Crystal & Symmetry & System & Theory & Remark & Result \\
\hline
AgCuBi & C2/m, no. 12 & - & r²SCAN & - & density of states within about 0.2 eV of the Fermi level 0.363 states/eV per atom \\
SrMgCo2Si2 & P-3m1, no. 164 & - & r2SCAN+rVV10 & - & density of states within about 0.2 eV of the Fermi level 0.376 states/eV per atom; spin polarisation near the Fermi level 16.38 %; largest spin moment on one atom 0.645 μB \\
HfAuAg2 & I4/mmm, no. 139 & - & HSE & - & density of states within about 0.2 eV of the Fermi level 0.427 states/eV per atom; mean Fermi velocity 5.637 10⁵ m/s \\
Cd9Li & P4/mmm & on the lattice of Ag9Li & GGA-PBEsol & - & density of states within about 0.2 eV of the Fermi level 0.295 states/eV per atom \\
CaLa2Zn & P4/mmm, no. 123 & - & LDA & - & density of states within about 0.2 eV of the Fermi level 1.054 states/eV per atom \\
Ti3Ru & Immm, no. 71 & ε_biax = +1% in the (001) plane & GGA-PBEsol & - & density of states within about 0.2 eV of the Fermi level 1.104 states/eV per atom; mean Fermi velocity 2.710 10⁵ m/s; energy relative to the unstrained cell 2.687 meV/atom; mean in-plane stress, positive in tension 2.790 GPa \\
WMn2Pt & P4/mmm, no. 123 & - & GGA-PBEsol & - & density of states within about 0.2 eV of the Fermi level 0.779 states/eV per atom; mean Fermi velocity 3.804 10⁵ m/s; spin polarisation near the Fermi level -33.29 %; largest spin moment on one atom 1.143 μB \\
MoVC & Cmmm, no. 65 & - & AM05 & - & density of states within about 0.2 eV of the Fermi level 0.732 states/eV per atom \\
MoP & P63/mmc, no. 194 & - & MS2 & - & density of states within about 0.2 eV of the Fermi level 0.429 states/eV per atom; mean Fermi velocity 5.881 10⁵ m/s; energy relative to the WC type structure 44.39 meV/atom \\
La4O & Pm-3m & - & GGA-PBEsol & doubtful & density of states within about 0.2 eV of the Fermi level 1.177 states/eV per atom \\
Pb2ZnSe2Te & P-3m1, no. 164 & with the lattice vectors of Pb2CdSe2Te & LDA & - & density of states within about 0.2 eV of the Fermi level 0.031 states/eV per atom \\
CoPdAu2In & P3m1, no. 156 & - & mBEEF & not the ground state & density of states within about 0.2 eV of the Fermi level 0.450 states/eV per atom; spin polarisation near the Fermi level -24.68 %; largest spin moment on one atom 2.067 μB \\
Sr2ZnAl3 & Cm, no. 8 & - & r²SCAN & - & density of states within about 0.2 eV of the Fermi level 0.383 states/eV per atom \\
VCu & P4/mmm, no. 123 & - & optB86b-vdW & doubtful & density of states within about 0.2 eV of the Fermi level 1.086 states/eV per atom \\
CuPtAl2 & Pmmm, no. 47 & - & mBEEF & - & density of states within about 0.2 eV of the Fermi level 0.250 states/eV per atom; mean Fermi velocity 8.735 10⁵ m/s \\
KAg2CuO2 & I4/mmm & - & LDA & - & density of states within about 0.2 eV of the Fermi level 0.136 states/eV per atom \\
SrTiSb & I4/mmm, no. 139 & - & HSE & doubtful: a missing or small moment may come from starting with too little spin, or none & density of states within about 0.2 eV of the Fermi level 0.614 states/eV per atom \\
HfZrC & Pmn21, no. 31 & with the lattice vectors of HfTiC & optB86b-vdW & - & density of states within about 0.2 eV of the Fermi level 0.637 states/eV per atom \\
Ge3Si2C & I-4m2, no. 119 & ε_biax = -1% in the (001) plane & GGA-PBEsol & - & density of states within about 0.2 eV of the Fermi level 0.058 states/eV per atom; energy relative to the unstrained cell 2.105 meV/atom; mean in-plane stress, positive in tension -1.859 GPa \\
NiCuTe & F-43m, no. 216 & - & r2SCAN+SOC & - & density of states within about 0.2 eV of the Fermi level 0.521 states/eV per atom; mean Fermi velocity 5.875 10⁵ m/s \\
PtAu2 & C2/m & +1.2% uniaxial strain along [100] & GGA-PBEsol & - & density of states within about 0.2 eV of the Fermi level 0.498 states/eV per atom; energy relative to the unstrained cell 0.427 meV/atom; uniaxial stress, positive in tension 0.900 GPa \\
LaAuSi2 & R-3m, no. 166 & with the lattice vectors of LaRhSi2 & r²SCAN & - & density of states within about 0.2 eV of the Fermi level 0.141 states/eV per atom; Drude plasma energy (mean over directions) 2.212 eV; Drude plasma energy (in the basal plane) 2.376 eV; Drude plasma energy (along c) 1.838 eV; resistivity times mean free path, ρλ (mean over directions) 62.57 10⁻¹⁶ Ω m²; resistivity times mean free path, ρλ (in the basal plane) 54.42 10⁻¹⁶ Ω m² \\
MgTi2Pd3 & P4/mmm & - & GGA-PBEsol & - & density of states within about 0.2 eV of the Fermi level 1.013 states/eV per atom; shear modulus (Hill average) 55.20 GPa; Young's modulus (Hill average) 146.5 GPa; elastic constant C11 204.9 GPa; elastic constant C12 85.68 GPa; elastic constant C13 121.7 GPa \\
NbS & P-6m2, no. 187 & ε_biax = +2% in the (10-10) plane & N12-SX & - & density of states within about 0.2 eV of the Fermi level 0.505 states/eV per atom; mean Fermi velocity 7.574 10⁵ m/s; energy relative to the unstrained cell 14.72 meV/atom; mean in-plane stress, positive in tension 7.849 GPa \\